PBE+D3(BJ) gives Hf2S3Se (space group P3m1, no. 156) an elastic tensor component C13 of 8.25 GPa, an elastic tensor component C33 of 43.53 GPa, an elastic tensor component C44 of 12.35 GPa and a Voigt-Reuss-Hill Poisson ratio ν_VRH of 0.209.

LDA gives Al4SSe2Te (space group R3m, no. 160) an elastic tensor component C13 of 13.64 GPa, an elastic tensor component C33 of 38.10 GPa, an elastic tensor component C44 of 9.69 GPa and a Voigt-Reuss-Hill Poisson ratio ν_VRH of 0.261.

As measured, Al (Fm-3m) has a longitudinal speed of sound of 6374 m/s (isotropic, derived from tabulated elastic moduli) and a transverse speed of sound of 3.1 km/s (torsion wave in bar). As measured, Al (fcc, Fm-3m) has a Poisson's ratio of 0.33. PBEsol predicts that hexagonal close-packed Al has an elastic tensor component C13 of 51.16 GPa, an elastic tensor component C33 of 123.5 GPa, an elastic tensor component C44 of 14.07 GPa, a Voigt-Reuss-Hill Poisson ratio ν_VRH of 0.361, an isotropic aggregate VP of 6.403 km/s and an isotropic aggregate VS of 2.985 km/s.

PBEsol predicts that C5Si (space group P-3m1) has an elastic tensor component C13 of 89.65 GPa, an elastic tensor component C33 of 884.8 GPa, an elastic tensor component C44 of 267.3 GPa, a Voigt-Reuss-Hill Poisson ratio ν_VRH of 0.143, a HV (empirical estimate) of 45.12 GPa and an isotropic aggregate VP of 14.54 km/s.

PBE predicts that AlGaIn2O6 (space group R3, no. 146) has an elastic tensor component C13 of 85.38 GPa, an elastic tensor component C33 of 231.7 GPa, an elastic tensor component C44 of 67.12 GPa, a Voigt-Reuss-Hill Poisson ratio ν_VRH of 0.291, an isotropic aggregate VP of 6.482 km/s and an isotropic aggregate VS of 3.516 km/s.

PBEsol gives CaPbSe2 (space group R-3m, no. 166) an elastic tensor component C13 of 39.95 GPa, an elastic tensor component C33 of 83.53 GPa, an elastic tensor component C44 of 43.64 GPa, a Voigt-Reuss-Hill Poisson ratio ν_VRH of 0.260, an isotropic aggregate VP of 3.868 km/s and an isotropic aggregate VS of 2.203 km/s.

PBE predicts that gamma AlTi has an elastic tensor component C13 of 84.23 GPa, an elastic tensor component C33 of 169.7 GPa and an elastic tensor component C44 of 111.8 GPa.

PBE predicts that MgN2RbSc (space group P-4m2, no. 115) has an elastic tensor component C13 of 9.77 GPa, an elastic tensor component C33 of 66.77 GPa, an elastic tensor component C44 of 1.63 GPa and a Voigt-Reuss-Hill Poisson ratio ν_VRH of 0.322.